DFT results

- As₂BaPdZn [I-4m2]: DFT-HSE06 (remark: doubtful: it includes the strain energy of another functional's geometry) formation energy -0.77 eV per atom